At the HSE06 on r2SCAN geometries level, an O atom (bonded to 4 In; 2.66 Å from the defect) at interstitial H (charge -1; as a hydroxyl; nearest metals In at 2.5 Å, In at 2.6 Å, In at 2.6 Å, In at 2.7 Å and In at 3.0 Å) in In-Zn-O in the amorphous phase (In:Zn at. ratio 5:1) (remark: such values missed their lab check; a learned potential made the glass; it may ionize in a larger cell; metals trap two of the electrons, and in HSE06 such forms are almost never as stable as charge +1; includes a lasting rearrangement of the glass) shows an oxygen-17 quadrupolar coupling C_Q of -2.62 MHz.